Q: What does ωB97X-D3(BJ) give for the gas-phase ligand-exchange reaction ZrCl4 + Ga(CH3)3 → Zr(CH3)Cl3 + Ga(CH3)2Cl?
A: The Zr–C internuclear separation for the new bond in the first-listed product is 2.17 Å, the MBO(Zr–C) for the new bond in the first product is 1.09, the Hirshfeld stockholder charge on the first product's zirconium atom is 0.66 e, the new Ga–Cl bond length in the second product is 2.17 Å, the Mayer bond order of the second product's new gallium–chlorine bond is 1.04 and the q_Hirshfeld(Ga) in product 2 is 0.53 e.